At the r²SCAN level, the (114) surface of scheelite-type KTcO4 [I41/a] shows a surface energy σ of 0.2 J/m2. According to r²SCAN, the (100) surface plane of In5Pd2Sc4 [Pbam, no. 55] has a surface energy σ of 0.9 J/m2. At the r²SCAN level, the (53-4) surface plane of In2Ge2O7 (indium digermanate) [C2/m, no. 12] shows a surface energy σ of 1.2 J/m2. According to r2SCAN+rVV10, the (102) surface plane of BaMgTe2 [Pnma, no. 62] has a surface energy σ of 0.5 J/m2. According to r2SCAN+rVV10, the (211) surface of Ta2MnB2 [P4/mbm] has a surface energy σ of 3.6 J/m2. At the r²SCAN level, the (11-23) surface of Ti5VFe4 [R-3m] shows a surface energy σ of 2.5 J/m2. At the r²SCAN level, the (100) surface plane of FMg2N [I4_1/amd, no. 141] shows a surface energy σ of 1.1 J/m2. At the r²SCAN level, the (101) surface of CsSb2F7 [C2/c] shows a surface energy σ of 0.2 J/m2. According to r²SCAN, the (101) surface plane of Ag2GeHgSe3Te [P1, no. 1] has a surface energy σ of 0.2 J/m2. At the r²SCAN level, the (001) surface plane of CuSi [Immm, no. 71] shows a surface energy σ of 0.8 J/m2. At the r2SCAN+rVV10 level, the (001) surface plane of Se4SnSr2 [Ama2, no. 40] shows a surface energy σ of 0.6 J/m2. At the r²SCAN level, the (101) surface plane of Ga2GeO5 [P-1, no. 2] shows a surface energy σ of 1.1 J/m2.